Al₃Ni₄Si [P2₁] / DFT-r2SCAN / total magnetic moment per atom 0.0 μB/atom
W₃TeS₅ [C2/m] / an optimally tuned hybrid (PBE-based, with a spin-orbit correction) / offset of the lowest direct gap above the band gap, calculated with the optimally tuned hybrid 0.34 eV
HfV(PO4)3 [R-3], interstitial Ag / DFT-r2SCAN / relaxation volume of one Ag interstitial 2.8 Å³ / difference in total cell magnetic moment (with minus without one interstitial Ag atom) 1 Bohr magnetons
Cd₇Pt₃ [R3] / DFT-r2SCAN / atomic volume 22 Å³/atom
CaCs₂Cl₄(011) surface [Pbam] / DFT-r2SCAN / surface energy σ 0.2 J m⁻²
Al₃₉Ti₁₉Hf₂(010) surface [Pmmm] / DFT-r2SCAN / surface energy σ 1.9 J m⁻²
Ti4Nb4Re4Hg3 [I4/mmm] / DFT-r2SCAN / E_form -0.3 eV per atom
ordered Ge₀.₅Si₀.₅(201̄) surface [P2₁] / DFT-r2SCAN / surface energy σ 1.3 J m⁻²